Calculations on the (01-120) surface of MgCd4S5 (R3m) (ending in MgCd4S5 over MgCd4S5) with r2SCAN+rVV10 yield an average surface energy of 0.62 J m-2 and an average tensile surface stress (τ_11 + τ_22)/2 of 0.1 N/m.
With r2SCAN+rVV10 with HSE06 band edges, we obtain for a lithium-for-cadmium substitution (Li_Cd) in tetragonal ordered Mg0.75Cd0.25Te (P-4m2, #115) (remark: further charges may be stable) an emission FWHM at 300 K for electron capture in charge state 0 of 0.36 eV.
With DFT-r2SCAN, we obtain for a random alloy of Ga0.938Fe0.062As (F-43m) an average Ga–As nearest-neighbor distance of 2.45 Å and an average Fe–As nearest-neighbor distance of 2.42 Å.
With r2SCAN+rVV10, we obtain for the (001) surface plane of orthorhombic As1 K3 S4 (Pnma, #62) (top layer half a plane of S, then 2 K, KS, 2 S, As, As, 2 S, KS, 2 K and 2 S) an outward displacement of the outermost S atoms relative to the slab centre of 0.12 Å.
Calculations on F on O's site in CaV2O6 (C2/m) (site 4i at 0.09 0 0.73, in the growth that favours it most) with r2SCAN with HSE06 band edges yield a defect formation energy of the +1 charge state for E_F at the valence band edge of -2.14 eV, a defect formation energy of the 0 charge state for E_F at the valence band edge of 0.49 eV and a defect formation energy of the -1 charge state for E_F at the valence band edge of 4.93 eV.
With DFT-HSE06, we obtain for a tellurium-for-antimony substitution (Te_Sb) in cubic Al1 Sb1 (F-43m, #216) (remark: further charges may be stable) a (+/0) charge transition level above the VBM of 1.73 eV and a donor ionization energy (+/0) of 0.04 eV. In the lab, Al1 Sb1 (zinc-blende, F-43m) shows a defect level below the conduction band of 78 meV (for Te, donor). In the lab, Al1 Sb1 (zincblende, F-43m) shows a defect level below the conduction band of 0.07 eV (for Te, donor).
Calculations on the oxygen self-interstitial (O_i) in tetragonal Ba4 O10 Sn3 (I4/mmm, #139) with DFT-HSE06 yield a (+/0) charge transition level above the VBM of 0.80 eV, a donor ionization energy (+/0) of 2.33 eV, a (0/2-) charge transition level above the VBM of 2.78 eV and a (0/2-) charge transition level below the CBM of 0.35 eV.
Calculations on a magnesium-for-gallium substitution (Mg_Ga) in orthorhombic B1 Ca1 Ga1 O4 (Ccc2, #37) (Δμ at the growth limit of lowest defect ΔH_f) with r2SCAN with HSE06 band edges (remark: further charges may be stable) yield a defect formation enthalpy with the Fermi energy at midgap of 1.31 eV.
Calculations on a neutral O vacancy in CaNi4O8 (R-3m) (site 6c at 0 0 0.22, O-rich) with r2SCAN+U yield a ΔE_f of 1.14 eV.
With DFT-r2SCAN, we obtain for the (001) surface plane of orthorhombic Al1 Dy2 Ni2 (Immm, #71) (top layer Dy, then Ni2Al) a direction-averaged surface stress (tensile positive) of 3.0 N/m.
Calculations on the (10-11) surface plane of hexagonal Cu1 Lu1 O2 (P6_3/mmc, #194) (top layer half a plane of Lu, then O, from the bulk band edges) with DFT-HSE06 yield an ionisation energy of 3.95 eV.
With r2SCAN+rVV10, we obtain for the (130) surface of C10H8N6Se2Zn (Cmce) (ending in H over HSe, 2 C (out of C4H2N), N, C, CH (out of C4H2N), H, N, Zn, HSe, C3HN (out of C4H2N), N, C, N, C3H2N (out of C4H2N), Se (out of HSe), H, N, Zn, N and HSe, from the bulk band edges) an E_vac − E_CBM of 3.72 eV.
Calculations on the (111) surface plane of cubic F6 Hf1 K2 (Fm-3m, #225) (top layer KF3, then Hf) with DFT-r2SCAN yield a direction-averaged surface stress (tensile positive) of -0.1 N/m.
With DFT-HSE06, we obtain for tantalum hopping between interstitial positions in zinc-blende BAs (F-43m, #216) (net charge 0, unpaired electrons: 1) a three-dimensional migration energy of 3.17 eV.
With r2SCAN with HSE06 band edges, we obtain for Ge vacancy in CuAlGeS4 (I-4) (in the growth that favours it most) (remark: further charges may be stable) a defect formation energy of the +2 charge state for E_F at the valence band edge of 1.53 eV, a defect formation energy of the +1 charge state for E_F at the valence band edge of 1.30 eV, a defect formation energy of the 0 charge state for E_F at the valence band edge of 1.91 eV, a defect formation energy of the -1 charge state for E_F at the valence band edge of 3.92 eV, a defect formation energy of the -2 charge state for E_F at the valence band edge of 6.09 eV and a defect formation energy of the -3 charge state for E_F at the valence band edge of 8.83 eV.
Calculations on the (101) surface of KEuCu2Te4 (P4mm) (ending in Te over KEu) with r2SCAN+rVV10 yield a work function φ of 3.79 eV.